Simulation summary

compound  symmetry  case  functional  result
orthorhombic MgCd$_2$O$_3$ (100)  Cmc2$_1$  10.5 Å film  r²SCAN+D3(BJ)  electron affinity 4.47 eV
TaNb3VN5  P3m1  neutral Nb vacancy (site 1 of 3), 40-atom cell  DFT-r2SCAN  mean outward NN displacement Δr around the defect 0.069 angstrom; largest host-atom relaxation distance 0.157 angstrom